First-principles data

At the PBEsol level, the Cd_{Ni} defect in HfNi2Si2 (I4/mmm, tetragonal) (1/10 substitution) shows a substitution energy of 2.84 eV.
At the vdW-DF level, Y substituting for Ca in Ca2AgCu3Sn4 (C222) (1 in 6) (remark: doubtful: it includes the strain energy of another functional's geometry) shows a substitution energy of 0.08 eV.
At the PET-MAD-S 1.6 (machine-learned potential) level, the Pb_{Mg} defect (site 1 of 2) in CaMg6La (P-6m2, hexagonal) (1/36 substitution) shows a substitution energy of -1.01 eV.
According to MS-B86bl, the Al_{Si} defect in Ti4Si2CN (P-3m1, trigonal) (1/8 substitution) (remark: doubtful: it includes the strain energy of another functional's geometry) has a substitution energy of 0.17 eV.
According to HSE06, the Fe_{Ni} defect (site 1 of 2) in Zr2Ni2P3 (P-1, triclinic) (1/8 substitution) (remark: doubtful: it includes the strain energy of another functional's geometry) has a substitution energy of 1.87 eV.
According to PET-MAD-S 1.6 (machine-learned potential), the As_{Se} defect (site 1 of 2) in Cu2HgSnSSe3 (Cm, monoclinic) (1/12 substitution) has a substitution energy of 0.79 eV.
According to SOGGA11, Al substituting for Pt (7-fold site) in Nb4Pt5Sn5 (P1) (1 in 10) (remark: doubtful: it includes the strain energy of another functional's geometry) has a substitution energy of 3.59 eV.
According to HSE06, the Sn_{In} defect (site 1 of 4) in ordered InP0.875As0.125 (Pmmm, orthorhombic) (1/16 substitution) has a substitution energy of 0.02 eV.
At the HSE06 level, the Ge_{V} defect in trizinc divanadate (Cmce, orthorhombic) (1/4 substitution) (remark: doubtful: it includes the strain energy of another functional's geometry) shows a substitution energy of 5.54 eV.
At the PBEsol level, the In_{B} defect (next to 1 As and 3 P) in Al3B3P4As2 (Cm, monoclinic) (1/6 substitution) shows a substitution energy of -0.43 eV.
At the r2SCAN+rVV10 level, the P_{Te} defect (site 3 of 4) in GeBi4Te7 (P-3m1, trigonal) (1/21 substitution) shows a substitution energy of 1.42 eV.
According to SOGGA11, the Bi_{Mo} defect in molybdic oxide-II (P2_1/m, monoclinic) (1/8 substitution) (remark: doubtful: it includes the strain energy of another functional's geometry) has a substitution energy of 7.62 eV.
At the PET-OMat-S (machine-learned potential) level, the Ca_{In} defect in 3R-silver indium oxide (1/7 substitution) shows a substitution energy of -1.93 eV.
At the r2SCAN level, the Cu_{Ni} defect (next to 1 Ge and 11 Ni) in Ni8Ge (I4/mmm, tetragonal) (1/24 substitution) shows a substitution energy of 0.24 eV.
According to PBEsol, the Sc_{Ca} defect in Ca2MgPd3Sb4 (P-4m2, tetragonal) (1/8 substitution) has a substitution energy of 0.89 eV.
At the r2SCAN+D4 level, the Bi_{Se} defect (site 3 of 4) in MgCd5Se4Te2 (P3m1, trigonal) (1/12 substitution) shows a substitution energy of 2.78 eV.